Computed values

[r2SCAN+rVV10] H-terminated Si(100)-(2×1) (one H per dimer atom), Mo atom (in C10H24MoN3; bonded to 3 N, and to Si of the surface) of the adsorbed product of the step Si-H* + Mo(NtBu)2(NMe2)2 → Si-Mo(NtBu)2(NMe2)* + HNMe2, surface coverage 0.85 nm⁻² (remark: the product may have lower forms): d_min(Mo–N) = 1.75 angstrom, largest bond length d(Mo–N) = 1.95 angstrom, Mo(adsorbate)-Si(surface) bond distance = 2.62 angstrom, height above the topmost non-hydrogen atom of the adsorbate-free surface = 2.7 angstrom